Computed values

When NMe3 adsorbed on amorphous SiO2 with 4.1 Si-CH3 per nm² (molecular adsorption, coverage 0.69 nm⁻²) is calculated with ωB97M-V//r2SCAN+rVV10 (remark: not checked against measurements; one small patch, and a learned potential made the glass), the energy of adsorption, negative when adsorption is favorable is -0.57 eV.

We ran scalar-relativistic LDA on an isolated pair of neutral N and La atoms (lowest electronic state found, relative to the separate atoms) (remark: not checked against measurements) and found that its interaction energy at a separation of 0.5 Å is 768.3 eV, its interaction energy at a separation of 0.6 Å is 434.3 eV, its interaction energy at a separation of 0.7 Å is 261.0 eV, its interaction energy at a separation of 0.8 Å is 160.8 eV, its interaction energy at a separation of 0.9 Å is 96.69 eV and its interaction energy at a separation of 1 Å is 54.66 eV.

We ran a collision-limit estimate on ωB97M-V//PBE0-D3(BJ) on the gas-phase reaction BMe2(SiMe3) → BMe2 + SiMe3 (remark: not checked against measurements) and found that its maximum possible log10 k∞ at 200 °C, k∞ in s⁻¹ is -21.0, its maximum possible log10 k∞ at 300 °C, k∞ in s⁻¹ is -14.1 and its maximum possible log10 k∞ at 400 °C, k∞ in s⁻¹ is -9.2.

When a Cl atom (bonded to Ga of the surface; accepting an H bond from O) of reacted TaCl5 (split into Cl4Ta (on In and O) and Cl (on Ga)) on InGaZnO4 (amorphous, 6.9 surface OH per nm²) (adsorption density 0.86 nm⁻²) is calculated with r2SCAN ΔSCF on r2SCAN+rVV10 geometries (remark: its lab check passed, but had no case like this; one small patch, and a learned potential made the glass; the surface is metastable, as it has a lower form; other products may be lower), the Cl 2p3/2 binding energy (referenced to the vacuum level of the adsorbate-free surface, calibrated to one measured line) is 202.89 eV.